Calculated properties

B2 TiCu in Pm-3m, started as CsCl type | PBEsol | average electron speed at the Fermi level: 2.636 10⁵ m/s | maximum local spin moment: 0.450 Bohr magnetons
Ge2 Si1 in Pm | PET-MAD-S 1.6 (machine-learned potential) | mean atomic volume: 22 Å3/atom